Computed values

With r²SCAN+rVV10, we obtain for Rb2PuSe3 [C2/m] a formation energy per atom of -1.58 eV per atom.

Calculations on Fe3Ir [Immm] with DFT (r2SCAN) yield a formation energy per atom of -0.16 eV per atom.